compound	symmetry	system	method	result
monoclinic GaFeMnAs	P2_1, #4	+2.25% biaxial strain in the (010) plane, other dimensions held	PET-OMat-S (machine-learned potential)	energy relative to the unstrained cell 10.54 meV/atom; mean in-plane stress, positive in tension 5.575 GPa
monoclinic In4PAs2Sb	Pm, #6	-	MACE-MPA-0 (machine-learned potential)	shear modulus (Hill average) 19.83 GPa; Young's modulus (Hill average) 52.61 GPa
trigonal VNbS2Se2	P3m1, #156	at 1.5 GPa	DFT (LDA)	net moment 0.13 μB per atom
tetragonal CrV4N5	I4/m, #87	-	DFT (r2SCAN)	density 6.178 g/cm³; mean distance to the nearest neighbour 2.012 Å; lattice constant a 6.586 Å; lattice constant c 4.037 Å; mean distance from the V site to its 6 nearest neighbours 2.075 Å